{"formula": "4H-silicon carbide", "sg": "P6₃mc", "case": "Cl–Be complex (ClC–BeSi), on the hexagonal site of C and the quasi-cubic site of Si, net spin 1 μB at charge 0 and 0 μB at charge -1", "xc": "DD-r2SCAN", "remark": "depends on the cell's size", "(0/−1) charge transition level above the VBM [eV]": 3.03, "(0/−1) charge transition level below the CBM [eV]": 0.47}